1. Ga4AlN2Sb3 (space group R3m, No. 160): DFT-LDA formation energy -0.02 eV/atom
2. WMoN2 (space group P-6m2): RPA@r2SCAN formation energy -0.22 eV/atom
3. LaBi2 (space group Cmmm, No. 65): SevenNet-l3i5 (machine-learned potential) formation energy -0.74 eV/atom
4. KNi2IO6 (space group R3, No. 146): DFT (PBEsol) (remark: not the ground state; doubtful: the run may have ended in a false, metastable or unconverged electronic or spin state) formation energy -0.69 eV/atom
5. La2AuCdSi2 (space group P-6m2, No. 187): SevenNet-0 (machine-learned potential) formation energy -0.69 eV/atom
6. Ti6InBi (space group Pm-3, No. 200): DFT (PBEsol) formation energy -0.18 eV/atom
7. CaPb2O5 (space group P-1, No. 2): AM05 (remark: doubtful: it includes the strain energy of another functional's geometry) formation energy -1.37 eV/atom
8. Sn2Ge2As3P (space group C2): DFT (PBEsol) formation energy 0.13 eV/atom
9. AgZn2GaS2Se2 (space group Cm, No. 8): SevenNet-0+D3(BJ) (machine-learned potential) formation energy -0.59 eV/atom
10. SrGeBr6 (space group R-3m, No. 166): hybrid DFT (HSE06) (remark: doubtful: it relaxed to a cell whose proportions differ from the given one's by over 8%) formation energy -1.19 eV/atom
11. IrRh2CoAl4 (space group R-3m, No. 166): DFT (PBEsol) formation energy -0.92 eV/atom
12. C7H6P2 (space group P21, No. 4): rVV10 formation energy 0.00 eV/atom
13. Cu2MoO4 (space group C2/c, No. 15): DFT (r2SCAN) formation energy -1.41 eV/atom
14. HfNb4Se7Te3 (space group P3m1, No. 156): hybrid DFT (HSE06) (remark: doubtful: it includes the strain energy of another functional's geometry) formation energy -0.91 eV/atom
15. Hf2ZrSn2Te10 (space group P-3m1, No. 164): DFT (r2SCAN) (remark: doubtful: it includes the strain energy of another functional's geometry) formation energy -0.66 eV/atom
16. RhCo3Ag3Cu (space group P-4m2, No. 115): PET-OMat-S (machine-learned potential) formation energy 0.33 eV/atom
17. Ca3Ga3Si2SbO14 (space group P321): mBEEF (remark: doubtful: it includes the strain energy of another functional's geometry) formation energy -2.74 eV/atom
18. Fe5GaGe2 (space group I4/mmm, No. 139): DFT-LDA formation energy -0.19 eV/atom
19. CrHfF6 (space group I4/mmm, No. 139), FM state: DFT (PBEsol) formation energy -3.19 eV/atom
20. WNi5Al4 (space group P4/mmm): PET-OMat-S (machine-learned potential) formation energy -0.50 eV/atom
21. TiGa7 (space group Fm-3m, No. 225): hybrid DFT (HSE06) formation energy -0.07 eV/atom
22. C6H10BrNPbS2 (space group P-1): PET-OMAD-S+D3(BJ) (machine-learned potential) formation energy -0.24 eV/atom
23. LiTiCoSn (space group F-43m, No. 216): DFT (r2SCAN) formation energy -0.39 eV/atom
24. WMo2Ru2 (space group I4mm, No. 107): DFT (r2SCAN) formation energy 0.16 eV/atom